crystal	system	theory	remark	result
solute Ta at the coherent Rh(111)/Ru(0001) heterointerface	one solute atom per 0.75 nm², matched at 1:1 surface cells, rotated by 0°, Ru strained by -0.6% and -0.6%	RPBE	not checked against measurements; an idealized interface, with no sites tried inside the Ru	lowest segregation energy, referenced to a substitutional site in bulk Rh (negative values favour segregation) 0.14 eV
bare Cu(100)	Cl atom (bonded to Mo) of intact adsorbed MoO2Cl2, coverage 0.99 per nm²	RPBE ΔSCF on r2SCAN+rVV10 geometries	not checked against measurements; at best metastable, as a reacted form is lower; a charge-transfer final state, so the main line may lie higher	Cl 2p3/2 binding energy shift relative to Cl bonded to Mo in gas-phase MoO₂Cl₂ (work function of the adsorbate-free surface added) -3.56 eV
amorphous In-Ga-O with In:Ga = 1:1	O atom (bonded to 3 Ga; 3.68 Å from the defect) at an O vacancy (charge +2; the missing O was bonded to 3 Ga; nearest metals Ga at 2.0 Å, Ga at 2.2 Å, Ga at 2.3 Å, Ga at 3.2 Å and In at 3.5 Å)	HSE06 on r2SCAN geometries	such values missed their lab check; a learned potential made the glass	nuclear quadrupole coupling constant C_Q of ¹⁷O 5.25 MHz
adsorbate-free Rh(111)	surface Rh atom (bonded to H and 9 Rh, and to Cl of the adsorbate; 0.1 Å above the adsorbate-free surface's top heavy atom) beside the adsorbed product of the step SiH2Cl* → SiH2* + Cl* (earlier: SiH2Cl2 dissociates at its bond to Cl), coverage 1.01 per nm²	r2SCAN on r2SCAN+rVV10 geometries	the product may have lower forms	net Bader charge of the rhodium atom in the ground state 0.11 e; net Bader charge of the core-ionized rhodium atom, core-hole charge included -0.02 e
aqueous conversion of [Hf(C6H5O)(OH)(H2O)6]²⁺ (dodecahedral, singlet, ligand bound by 1 phenolic O) to [Hf(C6H5O)(OH)(H2O)5]²⁺ (pentagonal bipyramidal, singlet, ligand bound by 1 phenolic O)	balanced by liquid water; ligand, in any protonation state: phenolate	r2SCAN-D4/SMD//B3LYP-D4 with no outer waters	not checked against measurements	standard Gibbs free energy change at 25 °C 10.2 kJ mol⁻¹
amorphous Ga-Zn-O with Ga:Zn = 1:5	Zn atom (bonded to 5 O; to 4 O without the defect; 2.41 Å from the defect) at interstitial H (charge -1; as a hydroxyl; nearest metals Zn at 2.4 Å, Zn at 2.5 Å, Zn at 2.6 Å, Zn at 2.6 Å and Zn at 2.8 Å)	r2SCAN	such values missed their lab check; a learned potential made the glass; it may ionize in a larger cell; metals trap two of the electrons, and in HSE06 such forms are almost never as stable as charge +1; includes a lasting rearrangement of the glass	⁶⁷Zn quadrupole coupling C_Q (eQV_zz/h) -15.7 MHz; electric field gradient asymmetry parameter 0.65
amorphous indium gallium zinc oxide with an atomic ratio of In:Ga:Zn = 1:2:1	O atom (bonded to 1 In and 2 Ga; 2.17 Å from the defect) at interstitial H (charge -1; as H on metal; nearest metals In at 1.7 Å, Ga at 2.5 Å, Ga at 3.1 Å, Ga at 3.1 Å and In at 3.2 Å)	HSE06 on r2SCAN geometries	such values missed their lab check; a learned potential made the glass; usually not the lowest form at this charge	nuclear quadrupole coupling constant C_Q of ¹⁷O 6.20 MHz
amorphous In-Zn oxide (In:Zn = 1:2)	O atom (of a hydroxyl; neighbours In at 2.09 Å (which has 5 O), In at 2.17 Å (6 O); H at 0.980 Å; 0.98 Å from the defect) at interstitial H (charge +1; as a hydroxyl; nearest metals Zn at 2.3 Å, In at 2.6 Å, In at 2.8 Å, In at 2.9 Å and Zn at 3.2 Å)	r2SCAN with a full core hole	such values missed their lab check; a learned potential made the glass	O K-edge absorption onset shift relative to the same atom without the defect 2.12 eV; ΔE_centroid (O K-edge XAS, relative to the same atom without the defect) 0.81 eV